First-principles data

When gaseous MoCpH (name: (cyclopentadienyl)hydridomolybdenum) is calculated with ωB97M-V//ωB97X-D3(BJ), the Mo 4d weight in the excess-electron MO of the relaxed anion is 42 %, the Mo 5s weight in the excess-electron MO of the relaxed anion is 37 %, the C 2p weight in the excess-electron MO of the relaxed anion is 12 %, the fraction of the relaxed anion's excess-electron orbital outside the occupied free-atom shells is 7 % and the r_rms of the extra electron's orbital in the relaxed anion is 2.1 angstrom.